{"compound": "Mg₄Pd₂GaAl", "space_group": "P6̄m2, no. 187", "method": "DFT (r2SCAN)", "formation energy [eV per atom]": -0.51}